gas-phase reaction RhCp(C4H6) → RhCp + butadiene, C4H6: butadiene | ωB97M-V//PBE0-D3(BJ) (remark: not checked against measurements; unsure, as CCSD(T) disagrees) | bond dissociation energy at 298 K (as an enthalpy): 305.1 kJ/mol | ΔG_rxn at 298 K and 1 bar: 245 kJ/mol | ΔG_rxn at 500 K and 1 bar: 203 kJ/mol | ΔG_rxn at 700 K and 1 bar: 162 kJ/mol
gas-phase reaction CrI → Cr + I | PBE0-D3(BJ) | bond dissociation energy at 298 K (as an enthalpy): 249.7 kJ/mol | reaction entropy at 298 K and 1 bar: 85 J/(mol K)
gas-phase reaction WF6(CO) → WF6 + CO | ωB97M-V//PBE0-D3(BJ) (remark: this method missed its lab check; a ligand is only loosely held) | bond dissociation energy at 298 K (as an enthalpy): 0.9 kJ/mol | ΔG_rxn at 298 K and 1 bar: -24 kJ/mol | ΔG_rxn at 500 K and 1 bar: -45 kJ/mol | ΔG_rxn at 700 K and 1 bar: -66 kJ/mol
gas-phase reaction Mo(CO)5(py) → Mo(CO)4(py) + CO, py: pyridine | CCSD(T)//PBE0-D3(BJ) | bond dissociation energy at 298 K (as an enthalpy): 145.8 kJ/mol
gas-phase reaction CoCp(C2H4)2 → CoCp(C2H4) + C2H4 | ωB97M(2)//PBE0-D3(BJ) (remark: this method missed its lab check; far from the other functionals) | bond dissociation energy at 298 K (as an enthalpy): 237.0 kJ/mol
gas-phase reaction GeMe3(SiMe3) → GeMe3 + SiMe3 | PBE0-D3(BJ) | bond dissociation energy at 298 K (as an enthalpy): 304.3 kJ/mol | reaction entropy at 298 K and 1 bar: 181 J/(mol K)
gas-phase reaction BiH2(NEtMe) → BiH2 + NEtMe | PBE0-D3(BJ) (remark: not checked against measurements) | bond dissociation energy at 298 K (as an enthalpy): 154.8 kJ/mol | reaction entropy at 298 K and 1 bar: 175 J/(mol K)
gas-phase reaction GeH3(OSiMe3) → GeH3 + OSiMe3 | PBE0-D3(BJ) (remark: not checked against measurements) | bond dissociation energy at 298 K (as an enthalpy): 413.4 kJ/mol | reaction entropy at 298 K and 1 bar: 155 J/(mol K)
gas-phase reaction SeMe(NEt2) → SeMe + NEt2 | PBE0-D3(BJ) (remark: not checked against measurements) | bond dissociation energy at 298 K (as an enthalpy): 189.2 kJ/mol | reaction entropy at 298 K and 1 bar: 178 J/(mol K)
gas-phase reaction IrCp(CO)(OH2) → IrCp(OH2) + CO | PBE0-D3(BJ) (remark: not checked against measurements) | bond dissociation energy at 298 K (as an enthalpy): 291.1 kJ/mol | reaction entropy at 298 K and 1 bar: 176 J/(mol K)
gas-phase reaction Ca(MeCp)2 → Ca(MeCp) + MeCp | PBE0-D3(BJ) (remark: not checked against measurements) | bond dissociation energy at 298 K (as an enthalpy): 367.2 kJ/mol | reaction entropy at 298 K and 1 bar: 190 J/(mol K)
gas-phase reaction SnMe3(OCH2CF3) → SnMe3 + OCH2CF3 | PBE0-D3(BJ) (remark: not checked against measurements) | bond dissociation energy at 298 K (as an enthalpy): 345.7 kJ/mol | reaction entropy at 298 K and 1 bar: 183 J/(mol K)